Computed values

HSE06 predicts that B on Si's site next to interstitial Na in α-quartz SiO2 (space group P3221) (charge -1, spin 1/2, about C1 symmetry, nucleus: Na with 6 O at 2.14 to 2.49 Å, part of the defect, 3.02 Å from the atom with the most spin) (remark: this charge is never the stable one; the isotropic part lacks core polarization) has a principal ²³Na hyperfine value (smallest in size) of 5.07 MHz, a principal ²³Na hyperfine value (middle in size) of 5.47 MHz and a principal ²³Na hyperfine value (largest in size) of 6.88 MHz.
HSE06 gives nitrogen at the oxygen position next to sodium at the magnesium position in rock-salt MgO (charge -1, spin 1/2, about C4v symmetry, nucleus: Na with 5 O at 2.19 to 2.22 Å and 1 N at 2.21 Å, part of the defect, 2.21 Å from the atom with the most spin) (remark: the isotropic part lacks core polarization) a principal ²³Na hyperfine value (smallest in size) of 21.2 MHz, a principal ²³Na hyperfine value (middle in size) of 21.2 MHz and a principal ²³Na hyperfine value (largest in size) of 53.7 MHz.